At the HSE06 on r²SCAN geometries level, a Ga atom (bonded to 5 O; to 4 O without the defect; 3.99 Å from the defect) at interstitial H (charge -1; as H on metal; nearest metals Ga at 1.5 Å, Ga at 2.2 Å, Ga at 2.7 Å, Ga at 2.8 Å and Ga at 2.9 Å) in Ga2O3 in the amorphous state (remark: such values missed their lab check; a learned potential made the glass; usually not the lowest form at this charge) shows a ⁷¹Ga quadrupole coupling C_Q (eQV_zz/h) of -12.5 MHz. At the HSE06 on r²SCAN geometries level, a Ga atom (bonded to 4 O; to 5 O without the defect; 3.58 Å from the defect) at an O vacancy holding one H (charge +1; as H on metal; the missing O was bonded to 1 Ga and 3 Zn; nearest metals Zn at 1.7 Å, Zn at 2.0 Å, Ga at 2.1 Å, Zn at 2.9 Å and Ga at 3.4 Å) in a-Ga-Zn-O (cation ratio Ga:Zn = 1:1) (remark: such values missed their lab check; a learned potential made the glass) shows a ⁷¹Ga quadrupole coupling C_Q (eQV_zz/h) of -22.2 MHz.